{"compound": "polar Pca2₁ phase of ZrO2 with 12.5 cat.% Sc and 12.5 cat.% Nb", "system": "stress-free, single Zr24Sc4Nb4O64 special quasirandom structure, lowest-barrier path found without constraints for polarization reversal in 32 formula units", "method": "r²SCAN+rVV10", "remark": "not checked against measurements", "switching barrier [meV per formula unit]": 34.8}
{"compound": "polar orthorhombic (Pca21) ZrO2 with Sc on 3.12% of the cation sites and Ta on 3.12% of the cation sites", "system": "stress-free, one quasi-random Zr30ScTaO64 cell, uniform polarization reversal through the tetragonal structure", "method": "r²SCAN+rVV10", "remark": "not checked against measurements", "switching barrier [meV per formula unit]": 43.0, "energy of the reversed state relative to the start, with the dopants left in place [meV per formula unit]": -0.2, "spontaneous polarization (half the charge switched along c) [μC/cm²]": 53.7}
{"compound": "Mn-doped polar orthorhombic Hf0.5Zr0.5O2 (Pca2₁) with Mn on 3.12% of cation sites and charge-compensating vacancies on 1.56% of O sites", "system": "0 GPa, one Zr16Hf15MnO63 quasirandom supercell, spatially uniform +P to −P switching, cross-plane oxygen motion through Pbcm", "method": "LDA", "remark": "not checked against measurements", "switching barrier [meV per formula unit]": 143.2, "energy of the reversed state relative to the start, with the dopants left in place [meV per formula unit]": 0.4, "spontaneous polarization (half the charge switched along c) [μC/cm²]": 65.8}
{"compound": "wz-ZnO with a cation-site Mg concentration of 25%", "system": "zero external stress, single Zn36Mg12O48 SQS cell, concerted ferroelectric switching via layered hexagonal geometry", "method": "LDA", "remark": "not checked against measurements", "switching barrier [meV per formula unit]": 72.1, "energy of the reversed state relative to the start, with the dopants left in place [meV per formula unit]": 0.0}
{"compound": "Mg-doped polar orthorhombic HfO2 (Pca2₁) with Mg on 3.12% of cation sites and charge-compensating vacancies on 1.56% of O sites", "system": "(111)-oriented film at -3% biaxial strain, single Hf31MgO63 special quasirandom structure, lowest unconstrained polarization-switching path found for 32 formula units", "method": "r²SCAN+rVV10", "remark": "not checked against measurements; the path passes a structure below both polar states", "switching barrier [meV per formula unit]": 23.7}
{"compound": "wurtzite GaN co-doped with Mg (25% of cation sites) and Zr (25% of cation sites)", "system": "stress-free, single Ga24Mg12Zr12N48 special quasirandom structure, lowest-barrier path found without constraints for polarization reversal in 48 formula units", "method": "r²SCAN", "remark": "not checked against measurements", "switching barrier [meV per formula unit]": 68.5}
{"compound": "polar orthorhombic (Pca21) ZrO2 with Ti on 6.25% of the cation sites", "system": "ε = -2% (biaxial), (001) film, Zr30Ti2O64 SQS supercell, uniform P reversal, spacer and polar layers trading places", "method": "r²SCAN", "remark": "not checked against measurements", "switching barrier [meV per formula unit]": 44.7, "energy of the reversed state relative to the start, with the dopants left in place [meV per formula unit]": 0.0, "spontaneous polarization (half the charge switched along c) [μC/cm²]": 59.1}
{"compound": "Mg-doped polar orthorhombic Hf0.5Zr0.5O2 (Pca2₁) with Mg on 3.12% of cation sites and charge-compensating vacancies on 1.56% of O sites", "system": "ε = +2% (biaxial), (001) film, Zr16Hf15MgO63 SQS supercell, uniform P reversal, oxygen moving across the cation planes via a Pbcm structure", "method": "LDA", "remark": "not checked against measurements", "switching barrier [meV per formula unit]": 140.1, "energy of the reversed state relative to the start, with the dopants left in place [meV per formula unit]": 0.3, "spontaneous polarization (half the charge switched along c) [μC/cm²]": 67.3}
{"compound": "polar orthorhombic (Pca21) ZrO2 with Ce on 6.25% of the cation sites", "system": "(001) thin film, in-plane biaxial strain 0%, one Zr30Ce2O64 quasirandom supercell, homogeneous ferroelectric switching with the path passing through the tetragonal polymorph", "method": "LDA", "remark": "not checked against measurements", "switching barrier [meV per formula unit]": 30.0, "energy of the reversed state relative to the start, with the dopants left in place [meV per formula unit]": 2.5, "spontaneous polarization (half the charge switched along c) [μC/cm²]": 53.1}
{"compound": "wz-Al0.67Sc0.33N with a cation-site Ga concentration of 16.7%", "system": "ε = 0% (biaxial), (0001) film, Al24Sc16Ga8N48 SQS supercell, collective wurtzite-to-wurtzite inversion via the layered-hexagonal geometry", "method": "HSE06 on r²SCAN+rVV10 geometries", "remark": "not checked against measurements", "switching barrier [meV per formula unit]": 268.1}
{"compound": "wz-GaN with a cation-site Y concentration of 8.33%", "system": "ε = -2% (biaxial), (0001) film, Ga44Y4N48 SQS supercell, collective wurtzite-to-wurtzite inversion via the layered-hexagonal geometry", "method": "LDA", "remark": "not checked against measurements", "switching barrier [meV per formula unit]": 593.8, "energy of the reversed state relative to the start, with the dopants left in place [meV per formula unit]": 0.3}
{"compound": "wz-GaN with a cation-site Sc concentration of 8.33%", "system": "(0001)-oriented film at -1% biaxial strain, single Ga44Sc4N48 special quasirandom structure, lowest unconstrained polarization-switching path found for 48 formula units", "method": "r²SCAN", "remark": "not checked against measurements", "switching barrier [meV per formula unit]": 108.0}
{"compound": "wurtzite AlN with Y on 25% of the cation sites", "system": "stress-free, one quasi-random Al36Y12N48 cell, lowest unconstrained path found for polarization reversal in 48 formula units", "method": "r²SCAN", "remark": "not checked against measurements", "switching barrier [meV per formula unit]": 53.6}
{"compound": "wurtzite AlN doped with 25% B on the cation sites, with the dopants aligned in continuous columns along the c axis", "system": "zero stress, Al36B12N48 supercell, lowest-energy unconstrained polarization switching path found for 48 formula units", "method": "LDA", "remark": "not checked against measurements", "switching barrier [meV per formula unit]": 94.4}
{"compound": "Zn,O-codoped wurtzite AlN with 2.08% of the cation sites occupied by Zn and 2.08% of the anion sites by O", "system": "stress-free, single Al47ZnN47O special quasirandom structure, lowest-barrier path found without constraints for polarization reversal in 48 formula units", "method": "r²SCAN", "remark": "not checked against measurements", "switching barrier [meV per formula unit]": 88.2}
{"compound": "polar orthorhombic (Pca21) ZrO2 with Ni on 3.12% of the cation sites and compensating vacancies on 1.56% of the O sites", "system": "stress-free, one quasi-random Zr31NiO63 cell, uniform polarization reversal with the polar and spacer layers swapping roles", "method": "r²SCAN+rVV10", "remark": "not checked against measurements", "switching barrier [meV per formula unit]": 46.9, "energy of the reversed state relative to the start, with the dopants left in place [meV per formula unit]": 22.1, "spontaneous polarization (half the charge switched along c) [μC/cm²]": 49.6}